{"compound": "a-Ti0.58Ca0.24Si0.12W0.06", "method": "r²SCAN", "remark": "a learned potential made the glass", "density [g/cm³]": 3.912, "mean coordination": 11.8, "mean bond length [Å]": 3.077, "formation energy [eV/atom]": 0.0403}
{"compound": "melt-quenched amorphous B0.43Al0.29Si0.28O1.64", "method": "r²SCAN with HSE06's shift", "remark": "a learned potential made the glass", "theoretical Tauc gap [eV]": 7.06, "refractive index at 633 nm": 1.505}